Calculated properties

Ni2Ag3 in #139 was studied in r2SCAN, where its magnetic moment equals 0.24 μB per atom. W2Rh2CoAl5 in #1 (P1 ordering) was studied in PET-OMat-S (machine-learned potential), where its volume equals 14.1 Å³ per atom. Within PET-OMat-S (machine-learned potential), Co5Fe3 in #47 is found to have a lowest optical phonon at the zone centre (negative if imaginary) of 65.61 cm⁻¹. CaAlCl5 in #15 was studied in PBEsol, where its calculated band gap equals 3.97 eV. Cs2PtF6 (cesium hexafluoroplatinate(IV)) in #164 (+2.25% [1-100]/[11-20] shear strain) was studied in GW (G0W0@PBE), where its calculated smallest direct gap equals 6.447 eV. Within HISS, Y2ScZn6Al6 in #69 (under uniaxial strain of +2.4% in the [001] direction, other dimensions fixed) is found to have a calculated band gap of 0.00 eV. URuGa5 in #123 (under uniaxial strain of +2.4% in the [001] direction, other dimensions fixed) was studied in PET-OMat-S (machine-learned potential), where its energy relative to the unstrained cell equals 4.845 meV/atom and its uniaxial stress, positive in tension equals 3.395 GPa. Ni2SiO4 in Fd-3m was studied in HSE06, where its electron effective mass equals 1.20 electron masses. In the lab, unstrained Ni (fcc, Fm-3m) shows a saturation moment per atom of 0.61 μB (0 K). Within PBEsol, Ni in Fm-3m (+1.5% uniaxial strain along [111]) is found to have a magnetic moment of 0.60 μB per atom. AgCuCdSiSe4 in I-4 was studied in WC, where its formation energy equals -0.33 eV per atom. SrY2S3 in #164 (P-3m1 starting geometry (form 1)) was studied in HSEsol, where its calculated band gap equals 0.00 eV. Within PBEsol+DMFT, W2MoVTe8 in P3m1 is found to have a largest lasting moment of a d shell in the paramagnet of 0.788 μB, a largest instantaneous moment of a d shell of 2.014 μB and a mass enhancement of the quasiparticles of 1.714. Within SOGGA11, NiGe2SeTe2 in #139 (lattice fixed to that of SnGe2SeTe2) is found to have a density of states within about 0.2 eV of the Fermi level of 0.694 states/eV per atom. InAlP2 in #115 (under uniaxial strain of +3% in the [001] direction, other dimensions fixed) was studied in r2SCAN, where its energy relative to the unstrained cell equals 7.136 meV/atom and its uniaxial stress, positive in tension equals 3.356 GPa. HfMoNb in #156 was studied in r2SCAN, where its bulk modulus equals 170 GPa. Within r2SCAN+D3(BJ), Cu4Sb4Se3STe4 in Pm (remark: doubtful) is found to have a hole mass (harmonic mean over directions) of 0.484 m_e. NbTi2SSe5 in #156 (+2% biaxial strain parallel to (0001)) was studied in vdW-DF-cx, where its calculated band gap equals 0.00 eV. TiMoTaO6 in #163 (under uniaxial strain of +3% in the [11-20] direction, other dimensions fixed) was studied in r2SCAN, where its magnetic moment equals 0.33 μB per atom. Within r2SCAN, T′-type La326 ((001) biaxial strain, ε_∥ = +2.4%, ε_⊥ = 0) is found to have a mean distance to the nearest neighbour of 2.199 Å, a shortest distance from La to its first shell of neighbours of 2.382 Å and a longest distance from La to its first shell of neighbours of 2.584 Å. rock-salt rubidium fluoride (under uniaxial strain of +2% in the [110] direction, other dimensions fixed) was studied in PBEsol, where its mean distance to the nearest neighbour equals 2.804 Å, its shortest distance from F to its first shell of neighbours equals 2.804 Å and its longest distance from F to its first shell of neighbours equals 2.832 Å. Within HSE06, Ca6Mg2CN in #123 (at 2 GPa) is found to have a density of states within about 0.2 eV of the Fermi level of 0.660 states/eV per atom. Within r2SCANh, Mg3Al2S5Se in #146 is found to have a calculated band gap of 3.93 eV. MnFe4PdNi2 in #47 was studied in MACE-MPA-0 (machine-learned potential), where its volume equals 12.2 Å³ per atom. Y4CdAuZn2 in Pmm2 was studied in r2SCAN, where its volume equals 23.6 Å³ per atom.